First-principles data

## amorphous InGaZnO4, O atom (bonded to 2 Ga and 1 Zn; 3.91 Å from the defect) at an O vacancy holding two H (charge +2; as one H on metal and a hydroxyl; the missing O was bonded to 2 In and 1 Ga; nearest metals Ga at 1.8 Å, In at 2.1 Å, In at 3.0 Å, Ga at 3.7 Å and Ga at 3.7 Å)
HSE06 on r2SCAN geometries results
remark: such values missed their lab check; a learned potential made the glass
C_Q (e²qQ/h) of ¹⁷O: 5.63 MHz